Calculated properties

## Ni5Cu7 in Pmm2, neutral missing nickel atom (site 4 of 5), 48-site supercell
vdW-DF2 results
D(E) averaged from about 0.4 eV below to about 0.4 eV above E_F: 0.994 states/eV per atom

## VMo2C2 in R-3m, (11-20) facet, 8.9 Å thick film
r2SCAN+SOC results
D(E) averaged from about 0.2 eV below to about 0.2 eV above E_F: 0.621 states/eV per atom

## Nb5GaSb2 in C2/c, neutral Nb-on-Sb antisite, 32-atom cell
HISS results
D(E) averaged from about 0.4 eV below to about 0.4 eV above E_F: 0.427 states/eV per atom

## Hf5TiSi6 in C2
PBEsol results
ΔE_f: -0.9 eV/atom